Simulation summary

Sn₂HgZnCu₄Se₆Te₂ in Cm was studied in WC (remark: doubtful: it includes the strain energy of another functional's geometry), where its mixing energy relative to Cu₂HgSnSe₃Te and Cu₂ZnSnSe₃Te in the Cm structure equals 2.792 meV atom⁻¹.